First-principles data

Crystal & System & Theory & Remark & Result \\
\hline
clean InN(000$\bar{1}$)-(2×2) surface with In adatoms & reaction GaCH3(g) → GaCH3* (adsorption of a growth species), surface supercell of 1.30 nm² & HSE06-D3(BJ)//r²SCAN+rVV10 & not checked against measurements; a bond of the slab itself opens & adsorption energy (negative if bound) -4.33 eV \\
one NO molecule on free-standing monolayer h-BN with a ten-atom hole (two fused rings) whose 8 rim atoms each carry one H & the relaxed defect's two sides differ, and one is called the upper & rev-vdW-DF2 on r²SCAN+rVV10 geometries & r2SCAN+rVV10 missed its lab check on the few such cases measured & adsorption energy (in its physisorption well on the way out below, negative if bound) -0.147 eV; adsorption energy (in its physisorption well on the upper side on the way in, negative if bound) -0.146 eV \\